When rubidium copper mercury chloride (Rb₂Cu₂HgCl₆) (C2/m, no. 12) is calculated with r2SCAN with spin–orbit coupling, the spin splitting ΔEVB is 0.00 meV, the linear spin-splitting coefficient for holes is 0.00 eV Å, the spin splitting of the conduction band is 0.00 meV and the SOC-induced spin-splitting parameter α (conduction band) is 0.00 eV Å.
When RbAuGa2Br8 (P-3) is calculated with r2SCAN with spin–orbit coupling, the spin splitting ΔEVB is 0.00 meV, the linear spin-splitting coefficient for holes is 0.00 eV Å, the spin splitting of the conduction band is 0.00 meV and the SOC-induced spin-splitting parameter α (conduction band) is 0.00 eV Å.
When thallium silver tin telluride (Tl₂Ag₂SnTe₄) (Fmm2, no. 42) is calculated with r2SCAN with spin–orbit coupling, the spin splitting ΔEVB is 13 meV, the linear spin-splitting coefficient for holes is 0.30 eV Å and the spin splitting of the conduction band is 14 meV.
When Sr₈Ge₃N₄ (Cc, no. 9) is calculated with r2SCAN with spin–orbit coupling, the spin splitting ΔEVB is 0.00 meV and the spin splitting of the conduction band is 0.00 meV.
We ran r2SCAN with spin–orbit coupling on AlC3NH8Cl2 (P-1) and found that its spin splitting ΔEVB is 0.00 meV, its linear spin-splitting coefficient for holes is 0.00 eV Å, its spin splitting of the conduction band is 0.00 meV and its SOC-induced spin-splitting parameter α (conduction band) is 0.00 eV Å.
When barium indium niobate (P4/mmm, no. 123) is calculated with r2SCAN with spin–orbit coupling, the spin splitting ΔEVB is 0.00 meV, the linear spin-splitting coefficient for holes is 0.00 eV Å, the spin splitting of the conduction band is 0.00 meV and the SOC-induced spin-splitting parameter α (conduction band) is 0.00 eV Å.
We ran r2SCAN with spin–orbit coupling on barium lanthanum copper sulfide (BaLaCuS₃) (Pnma, no. 62) and found that its spin splitting ΔEVB is 0.00 meV, its linear spin-splitting coefficient for holes is 0.00 eV Å, its spin splitting of the conduction band is 0.00 meV and its SOC-induced spin-splitting parameter α (conduction band) is 0.00 eV Å.
When C₁₀H₁₀Cl₂N₆O (P1̄, no. 2) is calculated with r2SCAN with spin–orbit coupling, the spin splitting ΔEVB is 0.00 meV, the linear spin-splitting coefficient for holes is 0.00 eV Å, the spin splitting of the conduction band is 0.00 meV and the SOC-induced spin-splitting parameter α (conduction band) is 0.00 eV Å.
When sodium cadmium gallium sulfide (NaCd₂GaS₄) (I4̄2m, no. 121) is calculated with r2SCAN with spin–orbit coupling, the spin splitting ΔEVB is 0.00 meV and the spin splitting of the conduction band is 0.00 meV.
We ran r2SCAN with spin–orbit coupling on Ca₂P₂S₆ (C2/m, no. 12) and found that its spin splitting ΔEVB is 0.00 meV, its linear spin-splitting coefficient for holes is 0.00 eV Å, its spin splitting of the conduction band is 0.00 meV and its SOC-induced spin-splitting parameter α (conduction band) is 0.00 eV Å.
When tin(IV) sulfide (I4̄2d, no. 122) is calculated with r2SCAN with spin–orbit coupling, the spin splitting ΔEVB is 0.00 meV, the linear spin-splitting coefficient for holes is 0.08 eV Å and the spin splitting of the conduction band is 0.00 meV.
When C10H16Ag2Br4N4 (P21/c) is calculated with r2SCAN with spin–orbit coupling, the spin splitting ΔEVB is 0.00 meV, the linear spin-splitting coefficient for holes is 0.00 eV Å, the spin splitting of the conduction band is 0.00 meV and the SOC-induced spin-splitting parameter α (conduction band) is 0.00 eV Å.
We ran r2SCAN with spin–orbit coupling on francium silver hafnium selenide (Fr₂Ag₂HfSe₄) (C222, no. 21) and found that its spin splitting ΔEVB is 18 meV and its spin splitting of the conduction band is 0.00 meV.
We ran r2SCAN with spin–orbit coupling on rubidium lead magnesium fluoride (Rb₃PbMg₂F₉) (P3̄m1, no. 164) and found that its spin splitting ΔEVB is 0.00 meV, its linear spin-splitting coefficient for holes is 0.00 eV Å, its spin splitting of the conduction band is 0.00 meV and its SOC-induced spin-splitting parameter α (conduction band) is 0.00 eV Å.
We ran r2SCAN with spin–orbit coupling on Rb₂CdSbH (P2₁/m, no. 11) and found that its spin splitting ΔEVB is 0.00 meV, its linear spin-splitting coefficient for holes is 0.00 eV Å, its spin splitting of the conduction band is 0.00 meV and its SOC-induced spin-splitting parameter α (conduction band) is 0.00 eV Å.
When NbSe₂Br₂ (C2/m, no. 12) is calculated with r2SCAN with spin–orbit coupling, the spin splitting ΔEVB is 0.00 meV, the linear spin-splitting coefficient for holes is 0.00 eV Å, the spin splitting of the conduction band is 0.00 meV and the SOC-induced spin-splitting parameter α (conduction band) is 0.00 eV Å.
We ran r2SCAN with spin–orbit coupling on Sr₂SiS₄ (Pnma, no. 62) and found that its spin splitting ΔEVB is 0.00 meV, its linear spin-splitting coefficient for holes is 0.00 eV Å, its spin splitting of the conduction band is 0.00 meV and its SOC-induced spin-splitting parameter α (conduction band) is 0.00 eV Å.
When BaSr3O4 (Cmmm) is calculated with r2SCAN with spin–orbit coupling, the spin splitting ΔEVB is 0.00 meV, the linear spin-splitting coefficient for holes is 0.00 eV Å, the spin splitting of the conduction band is 0.00 meV and the SOC-induced spin-splitting parameter α (conduction band) is 0.00 eV Å.
We ran r2SCAN with spin–orbit coupling on calcium silver fluoride (Ca₃Ag₂F₈) (P2/m, no. 10) and found that its spin splitting ΔEVB is 0.00 meV, its linear spin-splitting coefficient for holes is 0.00 eV Å, its spin splitting of the conduction band is 0.00 meV and its SOC-induced spin-splitting parameter α (conduction band) is 0.00 eV Å.
When TaF5 (Cc) is calculated with r2SCAN with spin–orbit coupling, the spin splitting ΔEVB is 1 meV and the spin splitting of the conduction band is 51 meV.
When Rb2KGaSb2 (Ibam) is calculated with r2SCAN with spin–orbit coupling, the spin splitting ΔEVB is 0.00 meV, the linear spin-splitting coefficient for holes is 0.00 eV Å, the spin splitting of the conduction band is 0.00 meV and the SOC-induced spin-splitting parameter α (conduction band) is 0.00 eV Å.
We ran r2SCAN with spin–orbit coupling on barium phosphide (Ba₁₁P₁₀) (Immm, no. 71) and found that its spin splitting ΔEVB is 0.00 meV, its linear spin-splitting coefficient for holes is 0.00 eV Å, its spin splitting of the conduction band is 0.00 meV and its SOC-induced spin-splitting parameter α (conduction band) is 0.00 eV Å.
We ran r2SCAN with spin–orbit coupling on ordered Ba₀.₅Ca₀.₅Se (P6₃/mmc, no. 194) and found that its spin splitting ΔEVB is 0.00 meV, its linear spin-splitting coefficient for holes is 0.00 eV Å, its spin splitting of the conduction band is 0.00 meV and its SOC-induced spin-splitting parameter α (conduction band) is 0.00 eV Å.
When Th₂H₂SeS₂ (R3̄m, no. 166) is calculated with r2SCAN with spin–orbit coupling, the spin splitting ΔEVB is 0.00 meV, the linear spin-splitting coefficient for holes is 0.00 eV Å, the spin splitting of the conduction band is 0.00 meV and the SOC-induced spin-splitting parameter α (conduction band) is 0.00 eV Å.